Computed values

Within GGA-PBEsol, dilute-limit Hg incorporation in rhombohedral Zr3NbC4 (space group No. 166) is found to have a dilute heat of solution of Hg of 4.40 eV, a Hg solution enthalpy at saturation of 4.40 eV and a V(cell with one Hg solute) − V(pristine cell) of 18.6 Å3.
Dilute-limit Hg incorporation in tetragonal Pt2Si (space group No. 139) was studied in r²SCAN, where its dilute heat of solution of Hg equals 1.23 eV, its Hg solution enthalpy at saturation equals 1.37 eV, its V(cell with one Hg solute) − V(pristine cell) equals 12.2 Å3 and its Hg–vacancy binding energy equals -0.19 eV.